CdSnSe2 [P4/mmm, #123], on the lattice of CdPbSe2
functional: vdW-DF2
DOS near E_F (about ±0.2 eV): 0.203 states/eV per atom
average Fermi velocity: 5.914 10⁵ m/s

Pt2Mo-type VNi2 [Immm], -1.6% biaxial strain in the (001) plane
functional: DFT-r2SCAN
DOS near E_F (about ±0.2 eV): 0.768 states/eV per atom
average Fermi velocity: 3.790 10⁵ m/s
strain energy: 8.170 meV per atom
mean in-plane normal stress in the tension-positive convention: -7.616 GPa

Cu6ZnAl [P-6m2, #187]
functional: r²SCAN+D4
DOS near E_F (about ±0.2 eV): 0.303 states/eV per atom

Ba2HgGe [Fm-3m, #225]
functional: SCAN
DOS near E_F (about ±0.2 eV): 0.087 states/eV per atom

GeSe2 [P63mc, #186]
functional: DFT-r2SCAN
DOS near E_F (about ±0.2 eV): 0.194 states/eV per atom

AuNi2Zn [I-4m2], on the lattice of AuCu2Zn
functional: HISS
DOS near E_F (about ±0.2 eV): 0.407 states/eV per atom
spin polarisation in the vicinity of the Fermi level: -45.91 %
maximum local spin moment: 0.985 Bohr magnetons

Ti6In2P [P-62m]
functional: MS2
DOS near E_F (about ±0.2 eV): 0.776 states/eV per atom

Zr2AuB2 [Cmmm, #65], on the lattice of Ti2AuB2
functional: rev-vdW-DF2
DOS near E_F (about ±0.2 eV): 0.353 states/eV per atom

Ti2Pt3 [C2/m, #12]
functional: rev-vdW-DF2
DOS near E_F (about ±0.2 eV): 0.862 states/eV per atom

PbMoF6 [R-3]
functional: DFT-PBEsol
DOS near E_F (about ±0.2 eV): 0.962 states/eV per atom
spin polarisation in the vicinity of the Fermi level: 100 %
maximum local spin moment: 1.233 Bohr magnetons

LuScIn [P4/nmm, #129]
functional: AM05
DOS near E_F (about ±0.2 eV): 1.237 states/eV per atom

Mo2N [Pnnm, #58]
functional: DFT-PBEsol
DOS near E_F (about ±0.2 eV): 0.603 states/eV per atom
unscreened plasma energy averaged over polarisation directions: 5.624 eV
bulk resistivity × MFP, directional mean: 8.204 10⁻¹⁶ Ω m²

TaAg2In [P2/m, #10]
functional: DFT-HSE06
DOS near E_F (about ±0.2 eV): 0.357 states/eV per atom
average Fermi velocity: 4.839 10⁵ m/s

ZrMoSe3Te [P3m1, #156], at 4 GPa
functional: r²SCAN+rVV10
DOS near E_F (about ±0.2 eV): 0.397 states/eV per atom

Ca2AuAg [P4/mmm, #123]
functional: HSE12s
DOS near E_F (about ±0.2 eV): 0.621 states/eV per atom
average Fermi velocity: 6.725 10⁵ m/s

AgAu5In2 [I4/mmm, #139]
functional: SOGGA
DOS near E_F (about ±0.2 eV): 0.308 states/eV per atom

EuLa2Ga3 [P4/mmm, #123]
functional: DFT-PBEsol
DOS near E_F (about ±0.2 eV): 1.218 states/eV per atom
spin polarisation in the vicinity of the Fermi level: 28.61 %
arithmetic mean of the Voigt and Reuss shear moduli: 26.42 GPa
VRH-averaged elastic modulus E: 67.86 GPa
elastic constant C11: 71.31 GPa
elastic constant C12: 40.25 GPa

InGa2B2Sb5 [R3m, #160]
functional: DFT-r2SCAN
DOS near E_F (about ±0.2 eV): 0.071 states/eV per atom

Mo3Ag [P2/m]
functional: DFT-PBEsol
DOS near E_F (about ±0.2 eV): 0.801 states/eV per atom
average Fermi velocity: 3.899 10⁵ m/s
arithmetic mean of the Voigt and Reuss shear moduli: 58.57 GPa
VRH-averaged elastic modulus E: 160.8 GPa
VRH Poisson's ratio: 0.373
polycrystalline P-wave velocity: 5.250 km s⁻¹

ScRhGaAl4 [P4/mmm, #123]
functional: revTPSS
DOS near E_F (about ±0.2 eV): 0.279 states/eV per atom

Sn7Si [R3m], -0.75% biaxial strain in the (11-20) plane
functional: HSEsol
DOS near E_F (about ±0.2 eV): 0.032 states/eV per atom
strain energy: 1.188 meV per atom
mean in-plane normal stress in the tension-positive convention: -0.801 GPa

YTi3 [Cmcm, #63], on the lattice of ScTi3
functional: mBEEF
DOS near E_F (about ±0.2 eV): 0.855 states/eV per atom

AgCu [Pmma, #51]
functional: HSEsol+SOC
DOS near E_F (about ±0.2 eV): 0.228 states/eV per atom
average Fermi velocity: 12.10 10⁵ m/s

Sc3Cu2Zn [P4/mmm, #123], -1% uniaxial strain along [110]
functional: DFT-HSE06
DOS near E_F (about ±0.2 eV): 0.497 states/eV per atom
strain energy: 0.611 meV per atom
tension-positive uniaxial stress: -1.263 GPa